First-principles data

| compound | symmetry | functional | elastic Debye temperature θD [K] |
|---|---|---|---|
| C1 Si8 Sn1 | Cm | PBEsol | 530.2 |